1. La2IrPd in P4/mmm: BLYP theoretical band gap 0.00 eV
2. ScZr8 in P6/mmm, (10-10) facet, 7.4-Å-thick slab: DFT-HSE06 theoretical band gap 0.00 eV
3. CoNiSn4 in R-3m, (11-20) surface, 6.5 Å film: DFT-r2SCAN theoretical band gap 0.00 eV
4. Al2SSe2 in Imm2, (100) facet, 11.4-Å-thick slab: DFT-HSE06 theoretical band gap 3.43 eV
5. RbKMn2F6 in I-42m: DD-RSH-CAM (remark: not the ground state) theoretical band gap 8.08 eV
6. YbPb in P4/mmm: DFT-PBEsol theoretical band gap 0.00 eV
7. Hf3ZrSeTe7 in Cm: HSE06+D3(BJ) theoretical band gap 0.00 eV
8. KTlCl4 in I41/a: DFT-HSE06 theoretical band gap 3.74 eV
9. La2CrAl3 in P6_3/mmc, (10-10) facet, 9.9-Å-thick slab: PBEsol+DMFT theoretical band gap 0.00 eV
10. CsSrSb in P4/nmm: DD-RSH-CAM theoretical band gap 2.24 eV
11. AgIn5Sb in I4mm, (100) facet, 4.9-Å-thick slab: DFT-HSE06 theoretical band gap 0.00 eV
12. TaSe4 in P4/mcc, (110) facet, 12.5-Å-thick slab: GAM theoretical band gap 0.00 eV
13. Ga5AlP4Sb2 in Cm: evGW0@r2SCAN theoretical band gap 0.89 eV
14. MnFe2Ga in Immm: DFT-HSE06 theoretical band gap 0.00 eV
15. WCoPt2 in I4/mmm, (100) surface, 3.8 Å film: r2SCAN+rVV10 theoretical band gap 0.00 eV
16. CuIn2Se3Cl in Cm: DFT-HSE06 theoretical band gap 1.32 eV
17. LiHfRhPb in F-43m: PBEsol+SOC theoretical band gap 1.24 eV
18. YSc2Pd3 in P4/mmm, (110) facet, 9.4-Å-thick slab: DFT-HSE06 theoretical band gap 0.00 eV
19. Be2CuGaSe4 in I-42m: PBE0 theoretical band gap 3.48 eV
20. Rh2CoAl in Fm-3m, (110) surface, 4.2 Å film: PBEsol+DMFT theoretical band gap 0.00 eV
21. ordered Cd0.5Zn0.5S in Pmc2_1, (010) facet, 13.8-Å-thick slab: HISS theoretical band gap 3.25 eV
22. CaLaCuGa in F-43m, (110) surface, 5.1 Å film: HSE12s theoretical band gap 0.00 eV
23. Mn3SnN in Cmcm: BEEF-vdW theoretical band gap 0.00 eV
24. Hf3RhCu2, (110) film, about 9 Å thick ({110} on the underlying cubic axes), with Ni for the outermost Cu: DFT-HSE06 theoretical band gap 0.00 eV